Computed values

According to r2SCAN, W2TiKSi6N12 (space group P-62m) has a ΔEf of -1.16 eV/atom. At the r2SCAN level, MgCa3Ba4Na2B6N12 (space group C2/m) shows a ΔEf of -1.18 eV/atom. According to r2SCAN+rVV10, Ac4Si2PO8Cl (space group P21/m) has a ΔEf of -3.32 eV/atom. At the r2SCAN level, Co4Cu3CaO12 (space group Im-3) shows a ΔEf of -1.27 eV/atom. At the HSE06 level, Cd4BeS5 (space group I-4) shows a ΔEf of -0.83 eV/atom. According to r2SCAN, Ti3MgO6 (space group R3) has a ΔEf of -3.19 eV/atom. At the r2SCAN level, Ru8Sc10Ba3 (space group P4/mmm) shows a ΔEf of -0.43 eV/atom. According to r2SCAN+rVV10, PdNb2S4 (space group R-3m) has a ΔEf of -1.05 eV/atom. According to r2SCAN+U+rVV10, Co5Na2O10 (space group C2/m) has a ΔEf of -1.21 eV/atom. At the r2SCAN level, RbCuMo2O8 (space group P-3) shows a ΔEf of -1.81 eV/atom. At the HSE06 level, BeZnMgF6 (space group Pna21) shows a ΔEf of -3.10 eV/atom. At the r2SCAN+rVV10 level, Bi5Te7 (space group C2/m) (non-spin-polarized) shows a ΔEf of -0.19 eV/atom. According to r2SCAN+rVV10, LaAsS (space group P21/m) has a ΔEf of -1.93 eV/atom. According to r2SCAN, Au3Y (space group I4/mmm) has a ΔEf of -0.71 eV/atom. At the r2SCAN level, InAlB2O6 (space group C2) shows a ΔEf of -2.57 eV/atom. According to r2SCAN+U, RbSr7Cu4As7O32S (space group Pm) has a ΔEf of -2.07 eV/atom. At the r2SCAN+rVV10 level, La4Sb3Te (space group Pmmm) shows a ΔEf of -1.64 eV/atom. At the r2SCAN level, RuPd5Te4 (space group C2) shows a ΔEf of -0.29 eV/atom. According to r2SCAN+rVV10, Mg2Ca4Sb2S3 (space group P-3m1) has a ΔEf of -1.66 eV/atom. According to HSEsol, ZnMgO2 (space group R-3m) has a ΔEf of -2.19 eV/atom. At the r2SCAN+rVV10 level, TcBi31As16S31Cl (space group Pm) shows a ΔEf of -0.29 eV/atom. At the r2SCAN level, orthorhombic NiTiSi (space group Pnma) shows a ΔEf of -0.87 eV/atom. According to r2SCAN, TaLaO4 (space group P2/c) has a ΔEf of -3.52 eV/atom. According to r2SCAN, Ti3BO (space group P21/c) has a ΔEf of -1.55 eV/atom. At the HSE06 level, Li2MgZrO4 (space group I-4m2) shows a ΔEf of -2.81 eV/atom. According to r2SCAN, Re2Ag6O8TeSe (space group P21) has a ΔEf of -0.94 eV/atom. According to r2SCAN+rVV10, CdAg2SiTeSe3 (space group Cm) has a ΔEf of -0.34 eV/atom. According to HSE06+D3, Rb2BaO2 (space group P212121) has a ΔEf of -1.72 eV/atom. At the r2SCAN level, IrNiP (space group P4/nmm) shows a ΔEf of -0.49 eV/atom. According to r2SCAN+rVV10, Zr6HgAl6C9Sb2 (space group R-3m) has a ΔEf of -0.61 eV/atom. According to r2SCAN, Ni4DyLa3 (space group P3m1) has a ΔEf of -0.25 eV/atom. At the r2SCAN+U level, MnCr3O6 (space group P21) shows a ΔEf of -2.26 eV/atom.